Calculated properties

## Ti$_{3}$Sn [Pm$\bar{3}$m], Na incorporated on the Sn sublattice, 1-in-8 replacement
r2SCAN+SOC results
substitution energy: 3.9 eV

## Hf3PdNiSi3 [Amm2], neutral Si-on-Pd antisite, 48-atom cell, from the pure elements
r²SCAN results
formation energy: 1.4 eV

## Nb$_{2}$Mo$_{3}$ [P4/mmm]
PET-OMAD-S (machine-learned potential) results
volume: 16 Å³ per atom

## BaAuSn [P-6m2], (11-20) surface, 4.9 Å film
SG4 results
remark: doubtful
density of states within about 0.2 eV of the Fermi level: 0.489 states/eV per atom

## SnGe$_{9}$Si$_{2}$ [Cm], neutral Sn antisite on the Si site (site 2 of 2), 36-atom supercell, elemental reference states
r2SCAN+SOC results
remark: doubtful: it includes the strain energy of another functional's geometry
formation energy: 0.3 eV

## Sc2RuIn [P4/mmm], (110) surface, 6.9 Å film
GGA-PBEsol results
calculated band gap: 0.0 eV

## Sc2Zr2O7 [C2/m]
GGA-PBEsol results
remark: doubtful
hole mass (harmonic mean over directions): 2.465 m_e

## SrRhF6 [R-3m]
r²SCAN results
largest spin moment on one atom: 0.596 μB

## MgTi$_{2}$C (11$\bar{2}$0) [R3m], 9.2-Å-thick slab
DFT-LDA results
density of states within about 0.2 eV of the Fermi level: 0.824 states/eV per atom

## Hg$_{3}$SeTe$_{2}$ (010) [Imm2], 13.6-Å-thick slab
DFT-LDA results
electron affinity: 4.9 eV

## ordered In$_{0.25}$Al$_{0.625}$Ga$_{0.125}$Te$_{0.25}$Se$_{0.25}$S$_{0.5}$ [Cm]
TM results
remark: doubtful: it includes the strain energy of another functional's geometry
formation energy: -0.6 eV per atom

## Zr$_{3}$S$_{2}$Se$_{4}$, neutral S antisite on the Se site (site 2 of 2) in a sheet, 27-atom simulation cell
HISS results
calculated widest gap near the Fermi level: 1.849 eV
calculated gap between filled and empty levels: 1.849 eV

## MgTiO$_{3}$ (100) [P$\bar{1}$], 20.1-Å-thick slab
HISS results
calculated smallest direct gap: 6.054 eV
experiment: bulk MgTiO3 (R-3): band gap = 3.7 eV (298 K)

## Ca$_{2}$CdSbBi [Cmc2$_{1}$]
GGA-PBEsol results
shear modulus (Hill average): 22.57 GPa
Young's modulus (Hill average): 56.44 GPa
Poisson's ratio (Hill average): 0.251
longitudinal speed of sound in a polycrystal: 3.375 km/s
transverse speed of sound in a polycrystal: 1.947 km/s
elastic Debye temperature: 209.0 K

## ScRhAu$_{2}$ (100) [I$\bar{4}$m2], 6.1-Å-thick slab
PET-OMat-S (machine-learned potential) results
surface energy: 1.5 J/m²

## YZnPS, Se incorporated on the S sublattice in a sheet, 1-in-8 replacement
HSE results
remark: doubtful
electron affinity: 4.9 eV